formula  symmetry  method  remark  ΔE_f [eV per atom]  measured
hexagonal Y3IrZn2Al3  P-62m, #189  SCAN  doubtful: it includes the strain energy of another functional's geometry  -0.75  -
trigonal In4N2PSb  P3m1, #156  PET-OMat-S (machine-learned potential)  -  0.16  -
trigonal Hf2ZrSnSe8  P3m1, #156  r2SCAN+SOC  doubtful: it includes the strain energy of another functional's geometry  -1.27  -
monoclinic cobalt monosilicide (CoSi)  C2/m, #12  LDA  -  -0.65  CoSi (FeSi type, P213): formation enthalpy = -24 kcal/mol, or -0.52 eV/atom
rhombohedral Sr2CuZn  R3m, #160  OFR2  -  -0.15  -
rhombohedral Cd3Zn4O7  R3m, #160  mBEEF  doubtful: it includes the strain energy of another functional's geometry  -1.36  -
ZrGaSi2  I4/mmm  TM  -  -0.44  -
orthorhombic Sn5Si2C  Cmm2, #35  LDA  doubtful: it includes the strain energy of another functional's geometry  0.40  -
cubic Sr2PtPd  Fm-3m, #225  LDA  -  -0.59  -
trigonal InPt2Te3  P-3m1, #164  HSE  doubtful: it includes the strain energy of another functional's geometry  -0.31  -
cubic Mg6Al2N  Fm-3m, #225  LDA  -  -0.27  -
tetragonal magnesium tin nitride (MgSnN2)  I4_1/amd, #141  GGA-PBEsol  -  -0.37  -
cubic Cu4ZnSn  F-43m, #216  SCAN  doubtful: it includes the strain energy of another functional's geometry  0.03  -
Zr2SbS  R3m  r²SCAN  -  -1.24  -
trigonal SrAlSnH  P3m1, #156  r²SCAN  -  -0.55  -
TaAgCu4  F-43m  LDA  -  0.07  -
K2YScTe4  P2/m  LDA  -  -1.41  -
Ba4AsSe2I  P2/m  HSE  -  -1.95  -
tetragonal ordered In0.75Ga0.25Sb  I-42m, #121  r²SCAN  -  -0.24  -
TaMo2  Fd-3m  TPSS  -  0.07  -
rhombohedral ZnSiSe3  R-3, #148  r²SCAN  -  -0.44  -
TaNb  Fd-3m  r²SCAN  -  0.00  -
cubic CaZrRhAl  F-43m, #216  PET-OMat-S (machine-learned potential)  -  -0.36  -
orthorhombic Zn2HgSnS4  Pmm2, #25  GGA-PBEsol  -  -0.40  -